DFT results

r²SCAN on r²SCAN+rVV10 geometries run on free-standing (101) slab of tetragonal (P42/nmc) Hf₀.₅Zr₀.₅O₂ with 6 cation layers, indexed on a 3.6 × 3.6 × 5.2 Å cell, Hf and Zr in alternate planes, with 2 H2O taken up on each face, doped with 2 La for Hf and 1 O vacancy per 45 Å² cell, dopants in the outermost cation layer at the face with the higher vacuum level before doping (remark: the same calculation in r2SCAN+rVV10 missed its lab check; includes a lasting rearrangement of the host; the doped film is only metastable with the dopants in the middle) finished: relative energy of La at this site vs. the film center (negative if more stable here) = -0.536 eV per La
PBEsol on r²SCAN+rVV10 geometries run on vacuum-separated ZrO₂ (111) slab containing 6 cation planes and constructed from the non-centrosymmetric orthorhombic structure (space group Pca2_1), polar axis c, with 1 × (OH⁻ added on the positive face and H⁺ added on the negative face), doped with 1 La for Zr and 1 interstitial H per 46 Å² cell, dopants in the outermost cation layer at the polarization's positive face (remark: the same calculation in r2SCAN+rVV10 missed its lab check) finished: relative energy of La at this site vs. the film center (negative if more stable here) = -2.300 eV per La